{"compound": "plutonium ruthenium platinum silicide Pu2RuPt3Si4", "space_group": "#115", "method": "r2SCAN meta-GGA", "average QTAIM atomic volume of Pu [Å3]": 19.5, "average QTAIM atomic volume of Ru [Å3]": 18.5, "average QTAIM atomic volume of Pt [Å3]": 22.9, "average QTAIM atomic volume of Si [Å3]": 11.4}